| crystal | space group | case | method | remark | volume per atom [Å3/atom] |
|---|---|---|---|---|---|
| Ti2CoS3 | P6322 | - | r²SCAN | not the ground state | 15.4 |
| cubic Y<sub>6</sub>AlGaCN | F-43m | - | r2SCAN+rVV10 | - | 22.1 |
| monoclinic Li<sub>2</sub>Ga<sub>2</sub>S<sub>2</sub>TeSe | C2 | - | r²SCAN | - | 23.0 |
| tetragonal Ta<sub>3</sub>Cr | P4/mmm | - | PBEsol | - | 16.1 |
| trigonal TaV<sub>2</sub>SiC<sub>4</sub> | P3m1 | -2% biaxial strain in the (10-10) plane | PET-OMat-S (machine-learned potential) | - | 11.7 |
| D022 VAl3 | I4/mmm | +1% biaxial strain in the (110) plane | AM05 | - | 14.7 |
| hexagonal CaHfCu<sub>4</sub>Al<sub>2</sub> | P-6m2 | - | SOGGA11 | - | 18.1 |
| orthorhombic K<sub>2</sub>PdS<sub>2</sub> | Cmc2<sub>1</sub> | - | SevenNet-0 (machine-learned potential) | - | 25.4 |
| LaTa2Ir2 | I4/mmm | - | HSE06 | - | 21.1 |
| tetragonal LaRhP | I4<sub>1</sub>md | - | r2SCAN+rVV10 | - | 20.3 |
| monoclinic BiSbV<sub>2</sub>O<sub>8</sub> | P2 | - | PBEsol | - | 15.7 |
| orthorhombic Ag<sub>2</sub>B | Pnnm | - | PBEsol | doubtful: it relaxed to a cell whose proportions differ from the given one's by over 8% | 14.5 |
| Pb4CdSTe4 | R-3m | at 8 GPa | HSE06 | - | 27.7 |
| Cu2In2S3Te | C2 | - | vdW-DF3-opt2 | - | 23.3 |
| NaGeSb | P3m1 | - | MACE-MPA-0 (machine-learned potential) | - | 27.4 |
| tetragonal ordered In<sub>0.5</sub>Al<sub>0.5</sub>P | P-4m2 | +3% biaxial strain in the (100) plane | GFN1-xTB (tight binding) | - | 24.7 |
| tetragonal CaTiNiAs<sub>2</sub> | I-4m2 | - | r2SCAN-L | - | 19.1 |
| tetragonal Pd<sub>4</sub>PtAg<sub>4</sub> | I4/mmm | -1% uniaxial strain along [001] | r²SCAN | - | 15.9 |
| MgLu2Ag | Fm-3m | - | PET-OMat-S (machine-learned potential) | - | 24.0 |
| trigonal HfPtSSe<sub>3</sub> | P3m1 | at 1.5 GPa | rVV10 | - | 22.7 |
| SnHf2SiO8 | Immm | - | r2SCAN+rVV10 | - | 11.1 |
| rhombohedral Ca<sub>2</sub>LaNbO<sub>6</sub> | R3 | -1% biaxial strain in the (0001) plane | r2SCAN+rVV10 | - | 14.1 |
| Ni2CuAl3 | Cmmm | - | HSE06 | - | 12.2 |
| tetragonal CaPtAl<sub>3</sub> | I4mm | - | TPSS | - | 19.6 |